First-principles data

crystal; space group; functional; result
Li2AgYBr6; C2; hybrid DFT (HSE06); "computed smallest direct gap 4.89 eV; computed SOC-corrected band gap 4.71 eV"
K2MnBr5; I4mm; r2SCAN+U+rVV10; computed smallest direct gap 0.67 eV
Li4RhIrO6; C2; hybrid DFT (HSE06); computed smallest direct gap 1.23 eV
ZrFr2Se3; Cmcm, orthorhombic; r2SCAN+rVV10; "computed smallest direct gap 1.72 eV; computed SOC-corrected band gap 1.70 eV; computed lowest direct bandgap including spin-orbit interaction 1.70 eV"